First-principles data

Calculations on a free-standing (001) film of 6 cation layers cut from monoclinic (P21/c) Hf0.5Zr0.5O2 (Hf and Zr in alternate planes, 2×1 cell, bare, doped with 1 Ti for Hf per 53 Å² cell, dopants in the middle layers) with r²SCAN on r²SCAN+rVV10 geometries (remark: not checked against measurements) yield an energy to dissolve rutile TiO2 in the host and precipitate monoclinic HfO2 of 0.233 eV per Ti.
With one-shot HSE06 on r²SCAN+rVV10 orbitals and geometries, we obtain for a free-standing (110)-cut membrane of rutile-structured SnO2 (P42/mnm) comprising 6 cationic layers (bare 2×1 supercell of 43 Å² with 1 Ti substituting for Sn, dopants in the surface cation layer) (remark: not checked against measurements) a solution energy (taking up rutile TiO2 and giving off rutile SnO2) of -0.262 eV per Ti.